With r2SCAN, we obtain for the (105) surface of Cr$_5$B$_3$ (I4/mcm) (NSP calculation) a surface energy γ of 3.9 J/m². Calculations on the (110) surface of YHfN2 (P4/mmm) with r2SCAN yield a surface energy γ of 1.3 J/m². With r2SCAN+U, we obtain for the (100) surface of Mn3(PO4)2 (P21/c) a surface energy γ of 0.5 J/m². With r2SCAN, we obtain for the (103) surface of CuLaSb$_2$ (P4/nmm) a surface energy γ of 0.8 J/m². Calculations on the (011) surface of SnGaScSrBaO$_3$ (Pbcm) with r2SCAN yield a surface energy γ of 0.7 J/m². Calculations on the (20-21) surface of Y2CuAl3 (P63/mmc) with r2SCAN yield a surface energy γ of 1.4 J/m². With r2SCAN+rVV10, we obtain for the (201) surface of In$_3$SbSe$_3$ (Pnma) (remark: perhaps lowered by a distortion) a surface energy γ of 0.6 J/m². With r2SCAN, we obtain for the (112) surface of Sc4Hf3ZrFe16 (Cmm2) a surface energy γ of 2.4 J/m². Calculations on the (100) surface of KCN (Pmmn) with r2SCAN yield a surface energy γ of 0.2 J/m². Calculations on the (100) surface of Pd$_7$Hf (Fm$\bar{3}$m) with r2SCAN yield a surface energy γ of 1.8 J/m². With r2SCAN, we obtain for the (101) surface of BiF$_3$ (Pnma) a surface energy γ of 0.5 J/m². Calculations on the (221) surface of Ti2FeCo3Sn2 (Pn-3m) with r2SCAN yield a surface energy γ of 2.2 J/m². Calculations on the (101) surface of GaZnRu$_2$Sc$_4$ (P4/mmm) with r2SCAN yield a surface energy γ of 1.6 J/m². Calculations on the (0001) surface of Sn$_4$Sc$_{18}$N$_{17}$ (P$\bar{3}$m1) with r2SCAN+rVV10 yield a surface energy γ of 0.5 J/m². Calculations on the (010) surface of NbInO$_4$ (P2/c) with r2SCAN yield a surface energy γ of 0.9 J/m². With r2SCAN+rVV10, we obtain for the (111) surface of GaLiO$_2$ (Pnma) a surface energy γ of 1.6 J/m². With r2SCAN, we obtain for the (0001) surface of Zr$_5$Hf$_2$B$_4$N$_4$ (R3m) a surface energy γ of 2.1 J/m². Calculations on the (11$\bar{2}$0) surface of AgCsTe (R$\bar{3}$) with r2SCAN+rVV10 (remark: perhaps lowered by a distortion) yield a surface energy γ of 0.3 J/m². With r2SCAN, we obtain for the (201) surface of TaSr$_2$N$_3$ (Cmcm) a surface energy γ of 1.1 J/m². Calculations on the (110) surface of TiGa$_2$Li$_2$GeO$_8$ (P222$_1$) with r2SCAN yield a surface energy γ of 1.1 J/m². With r2SCAN, we obtain for the (11-22) surface of SrPtSb (P-6m2) a surface energy γ of 0.8 J/m². Calculations on the (001) surface of CaBa$_2$B$_2$N$_4$ (C2/m) with r2SCAN+rVV10 (remark: may be polar) yield a surface energy γ of 1.1 J/m². Calculations on the (100) surface of NiCaGe$_3$ (Pm$\bar{3}$n) (alternative termination, non-spin-polarized) with r2SCAN yield a surface energy γ of 0.7 J/m². Calculations on the (310) surface of AcAlO3 (Pm-3m) with r2SCAN yield a surface energy γ of 1.8 J/m². Calculations on the (31$\bar{1}$) surface of Co$_2$FeGe$_4$ (C2/m) with r2SCAN (remark: may be polar) yield a surface energy γ of 1.4 J/m². Calculations on the (112) surface of TlPd2O4 (I41/a) with r2SCAN yield a surface energy γ of 1.5 J/m². Calculations on the (0001) surface of Ba2Pd3Ag8Cd6 (R-3m) with r2SCAN yield a surface energy γ of 0.8 J/m². With r2SCAN, we obtain for the (201) surface of Na$_2$Sr$_4$O$_{10}$ (C2/m) a surface energy γ of 0.3 J/m². With r2SCAN+rVV10, we obtain for the (11$\bar{2}$) surface of MnS$_2$C$_2$N$_2$ (C2/m) a surface energy γ of 0.2 J/m². With r2SCAN, we obtain for the (100) surface of Mo$_3$Bi$_2$O$_{12}$ (Pba2) a surface energy γ of 0.4 J/m². With r2SCAN+U+rVV10, we obtain for the (211) surface of Ni(NO3)2 (I41/a) a surface energy γ of 0.3 J/m². With r2SCAN, we obtain for the (12$\bar{3}$) surface of Ti$_9$Hf$_3$Na$_4$N$_{16}$ (Pm) a surface energy γ of 1.2 J/m².